Simulation summary

hexagonal Ir₂PbGe (P6̄m2, #187); SevenNet-0 (machine-learned potential); highest Gamma-point phonon wavenumber of the calculated cell 210.4 1/cm; energy relative to the composition-weighted average of IrPb and IrGe in their P63/mmc forms 55.45 meV/atom
monoclinic MgZn₂Cl₆ (C2/m, #12); PET-MAD-S 1.6+D3(BJ) (machine-learned potential); highest Gamma-point phonon wavenumber of the calculated cell 336.5 1/cm
tetragonal Fr₂RbBiH₅F (I4mm, #107); HSE12; highest Gamma-point phonon wavenumber of the calculated cell 1443 1/cm
trigonal Cs₃NaMoWO₈ (P3m1, #156); HSE; highest Gamma-point phonon wavenumber of the calculated cell 961.7 1/cm; energy relative to the composition-weighted average of Cs₃NaMo₂O₈ and Cs₃NaW₂O₈ in their P3̄m1 forms 0.024 meV/atom
γ-GeTe (Pnma); DFT-LDA; highest Gamma-point phonon wavenumber of the calculated cell 183.6 1/cm
orthorhombic SrNb₂O₆ (Pbam, #55); r²SCAN; highest Gamma-point phonon wavenumber of the calculated cell 863.4 1/cm
orthorhombic Na₂GeCl₄ (Cmmm, #65); HSE; highest Gamma-point phonon wavenumber of the calculated cell 220.1 1/cm
Ac4N2Se3 (C2/m); GGA-PBEsol; highest Gamma-point phonon wavenumber of the calculated cell 541.8 1/cm
trigonal LiAlTe₂ (P3m1, #156); r²SCAN; highest Gamma-point phonon wavenumber of the calculated cell 361.4 1/cm
Tl2PbI3Cl (Cm); HSE; highest Gamma-point phonon wavenumber of the calculated cell 144.9 1/cm
monoclinic Si₂TeS₃ (Cm, #8); r2SCAN+D3(BJ); highest Gamma-point phonon wavenumber of the calculated cell 589.4 1/cm
Rb2YScSe3S (Pm); HSE; highest Gamma-point phonon wavenumber of the calculated cell 268.5 1/cm; energy relative to the composition-weighted average of Rb₂YScSe₄ and Rb₂YScS₄ in their P2/m forms 1.533 meV/atom